Simulation summary

r2SCAN predicts that tetragonal GaO (space group P4_12_12, tetragonal) has a ΔE_f of -1.71 eV/atom.